DFT results

ZnSe (No. 194) by PBE+D3(BJ) -> ΔE relative to the ZB phase 248.7 meV/atom
moissanite-6H (SiC), P63mc (form 2) before relaxation by revPBE (remark: doubtful: it includes the strain energy of another functional's geometry) -> ΔE relative to the ZB phase -0.38 meV/atom
rock-salt CdS (No. 225), relaxed from the rocksalt structure by DFT (PBEsol) -> ΔE relative to the ZB phase 83.51 meV/atom
wurtzite ZnTe (P63mc) by DFT (PBE) -> ΔE relative to the ZB phase 6.28 meV/atom
wurtzite AlN by DFT (PBE) (remark: doubtful: it includes the strain energy of another functional's geometry) -> ΔE relative to the ZB phase -21.45 meV/atom
wurtzite GaP (No. 186) by DFT (PBEsol) (remark: doubtful: it includes the strain energy of another functional's geometry) -> ΔE relative to the ZB phase 8.12 meV/atom
wurtzite BP (P63mc) by r2SCAN meta-GGA (remark: doubtful: it includes the strain energy of another functional's geometry) -> ΔE relative to the ZB phase 13.58 meV/atom